At the r2SCAN level, Al at the Σ9 (221)[1-10] symmetric tilt grain boundary in fcc Cu (substituting for Cu, 5.21 solute atoms per nm²) (remark: the solute's site lies off the boundary plane) shows a minimum Al–Cu separation of 2.52 angstrom, a shortest Al–Al interatomic distance of 2.53 angstrom and a change in grain boundary normal expansion with respect to the clean boundary of 0.10 angstrom.